DFT results

Within HSE06 on r²SCAN geometries, an In atom (with a share of the trapped electrons; neighbours O at 2.17, 2.18, 2.20 and 2.26 Å; H at 2.12 Å; nearest metal In at 2.69 Å; 1.79 Å from the defect) at an O vacancy holding one H (charge -1; as H on metal; the missing O was bonded to 4 In; nearest metals In at 1.8 Å, In at 2.1 Å, In at 2.5 Å, In at 2.5 Å and Ga at 3.4 Å) in amorphous phase of In-Ga-Zn-O with 4:1:1 cation stoichiometry (remark: such values missed their lab check, which had only other elements; a learned potential made the glass; it may ionize in a larger cell; metals trap two of the electrons, and in HSE06 such forms are almost never as stable as charge +1) is found to have a QCC C_Q for In-115 of -203 MHz and an EFG asymmetry parameter η of 0.15.

The B primary knock-on atom (PKA) in boron nitride (BN) (hexagonal BN structure, bonded to 3 N, 192-atom cell at 0 K, at r2SCAN+rVV10's lattice, kicked along [-0.46 -0.54 1 -0.4], 46° from pointing at a bonded neighbour, on a line that passes 1.0 Å from the N atom 1.0 Å ahead, one trajectory after a recoil of 24.8 eV) was studied in r²SCAN molecular dynamics, where its kinetic energy of the primary knock-on atom at 23.2 fs equals 2.70 eV, its kinetic energy of the primary knock-on atom at 35.21 fs equals 0.76 eV, its kinetic energy of the primary knock-on atom at 51.33 fs equals 1.83 eV, its kinetic energy of the primary knock-on atom at 77 fs equals 0.94 eV, its kinetic energy of the primary knock-on atom at 116.49 fs equals 0.17 eV and its kinetic energy of the primary knock-on atom at 173.3 fs equals 0.09 eV.

Within r²SCAN+rVV10 on rescaled rev-vdW-DF2 geometries, Cl out-diffusion at the Si-terminated C49-TiSi₂(021) surface (axes a < c < b, 1.2 Cl atoms/nm², from its most stable site up to 2.37 Å deep to that on the surface) (remark: not checked against measurements; the real surface would probably be partly covered by its own adatoms; metastable, as a structure with a displaced host atom lies over 1 eV lower; the saddle leads to a state with a displaced host atom; not the effective barrier, as the route passes a lower minimum that would trap the atom) is found to have a transition-state energy relative to the initial state, excluding zero-point energy of -0.02 eV.

Within r²SCAN+rVV10, the etch step (*O)3SiF + CF4(g) → (*O)2SiF2 + *OCF3 (CF4 breaking the Si-O back bond) on amorphous SiO2 with 4.1 OH per nm² (at the Si that starts bonded to F at 1.58, O at 1.60, O at 1.61 and O at 1.63 Å, whose 1.63 Å bond breaks, 1.45 nm² cell) (remark: one patch of a glass that a learned potential made; one site of one small amorphous model; the reference surface relaxed to a lower form; the surface is metastable, as it has a lower form) is found to have a pre-reaction highest occupied energy level of the slab with respect to vacuum of -8.30 eV, a lowest unoccupied level of the slab relative to the vacuum level before reaction of -2.08 eV and a transition-state shift in the cell's outward dipole moment, referenced to the surface before the step of -0.17 e Å.